{"compound": "F2KO2", "space_group": "C2/m, No. 12", "method": "hybrid DFT (HSE06)", "calculated bandgap [eV]": 0.0}
{"compound": "ordered In0.5Ga0.5P", "space_group": "Pmn21, No. 31", "method": "PET-MAD-S 1.6 (machine-learned potential)", "mean atomic volume [Å3/atom]": 23}